{"compound": "NiZnSn2", "system": "(10-10) film, thickness ≈ 7 Å, Ge substituted for the outermost Sn", "method": "PBEsol", "WF [eV]": 4.46}